Calculated properties

compound	space group	theory	computed band gap [eV]	measured
Ge2AsTe3I	R-3m	r²SCAN+D4	0.42	-
BeSb2	C2/c	HSE06	0.62	-
AgCN	R3m	HSE06	4.16	-
BaBi2O6	P-31m	an optimally tuned hybrid with spin-orbit coupling	3.39	band gap = 1.93 eV (PbSb2O6 type)
AlZrTe	P4/nmm	r²SCAN+rVV10	0.00	-
SrLaPTe	Pmmn	HSE06+D3	0.99	-
Sr6CaZr(BO3)6	R-3	HSE06	6.14	-
LaZr2N3	Immm	PBEsol	0.00	-
CaZr4O9	C2/m	r2SCAN	2.38	-
HgTe	P3221	HSE06	0.88	HgTe (F-43m): band gap = 0.0 eV (300 K)
TiMnIrAl	I-4m2	r2SCAN	0.09	-
SiC	P-3m1	HSE06	2.08	SiC (phase not stated): band gap = 2.3 eV (298 K, one of two polymorphs)